Formula  Symmetry  Case  Theory  Result
TiPd5Zn  No. 123  -  SG4  calculated VBM–CBM gap 0.00 eV
Rb4SSe  No. 123  (001) biaxial strain, ε_∥ = +1%, ε_⊥ = 0  hybrid DFT (HSE06)  lowest optical phonon frequency at Γ (imaginary shown as negative) 43.60 cm⁻¹